DFT results

Within WC, cubic barium titanate in Pm$\bar{3}$m, #221 (+4.5% uniaxial strain along [001], other dimensions held) is found to have a mean electron mass of 0.61 electron masses. Measurements on unstrained BaTiO3 (phase not stated) find an electron mass of 10 m_e (smallest effective mass, slightly oxygen-deficient).

PdPtCo$_{2}$Si$_{2}$ in P$\bar{4}$m2, #115 (+3% uniaxial strain along [001]) was studied in DFT (PBEsol), where its density of states within about 0.2 eV of the Fermi level equals 0.524 states/eV per atom, its energy relative to the unstrained cell equals 10.28 meV/atom and its uniaxial stress, positive in tension equals 7.787 GPa.

titanium nitride (+2% uniaxial strain along [001]) was studied in DFT-LDA, where its density of states at the Fermi level equals 0.399 states/eV per atom, its mean Fermi velocity equals 7.440 10⁵ m/s, its energy relative to the unstrained cell equals 7.083 meV/atom and its uniaxial stress, positive in tension equals 11.68 GPa.

CoFeB$_{2}$ in Pmn2$_{1}$, #31 (+0.75% biaxial strain in the (010) plane) was studied in DFT (PBEsol), where its volume equals 7.7 Å³ per atom.

Within DFT (PBE), a two-dimensional crystal of zirconium ditelluride (+1% uniaxial strain along a shortest lattice vector, other dimensions held) (remark: without LO-TO splitting) is found to have a top optical phonon of 208 cm⁻¹.

HfZrSr$_{2}$O$_{6}$ in P4mm, #99 was studied in DFT (PBEsol), where its density equals 6.427 g/cm³, its mean distance to the nearest neighbour equals 2.171 Å, its lattice constant a equals 4.106 Å, its lattice constant c equals 8.291 Å and its mean distance from the Hf site to its 6 nearest neighbours equals 2.058 Å.

ordered InP$_{0.5}$Sb$_{0.5}$ in R3m, #160 (+4.5% shear strain between [1-100] and [11-20]) was studied in DFT (PBEsol), where its mean distance to the nearest neighbour equals 2.632 Å, its shortest distance from P to its first shell of neighbours equals 2.538 Å and its longest distance from P to its first shell of neighbours equals 2.658 Å.

Within PET-OMat-S (machine-learned potential), HgCdSeTe in Pmm2, #25 (-2% biaxial strain in the (001) plane) is found to have a volume of 33.0 Å³ per atom.

ordered Ga$_{0.75}$Al$_{0.25}$P in R3m, #160 was studied in DFT (PBE) (remark: doubtful), where its mean electron mass equals 0.14 electron masses.

bronze-phase titanium dioxide (+2.4% biaxial strain in the (001) plane, other dimensions held) was studied in DFT-LDA, where its mean electron mass equals 2.23 electron masses. Measurements on unstrained TiO2 (anatase, I41/amd) find an electron mass of 1 m_e (approximate).

Ga$_{3}$Ir$_{2}$La$_{2}$Sb$_{3}$ in Cm, #8 (+2% biaxial strain in the (001) plane) was studied in DFT (PBE), where its longest distance from Ir to its first shell of neighbours equals 2.626 Å and its strain normal to the (001) plane equals -1.950 %.

Within MACE-MPA-0 (machine-learned potential), SnPbBa$_{2}$O$_{6}$ in Fm$\bar{3}$m, #225 is found to have a volume of 15.5 Å³ per atom.

Within HSE06@PBE, a two-dimensional crystal of Al$_{6}$TeSe$_{3}$S$_{2}$ (remark: doubtful) is found to have an ionization potential of 6.39 eV.

SiO2 in P6422 (-1.6% biaxial strain in the (0001) plane) was studied in PBE+D3 (remark: doubtful), where its hole mass (harmonic mean over directions) equals 2.128 m_e.

HfZrO4 in Pmmn was studied in PET-OMAD-S (machine-learned potential), where its volume equals 11.0 Å³ per atom.

Within DFT (PBEsol), Nb$_{5}$TaAsP$_{5}$ in Cm, #8 (+0.75% shear strain between [001] and [010]) is found to have a mean distance to the nearest neighbour of 2.519 Å, a shortest distance from P to its first shell of neighbours of 2.509 Å and a longest distance from P to its first shell of neighbours of 2.556 Å.